Calculated properties

Formula  Space group  Method  net magnetization [μB per atom]
YUPo4  Imm2  r2SCAN+rVV10  0.00
orthorhombic intermetallic NiRh4  Immm  r2SCAN  0.38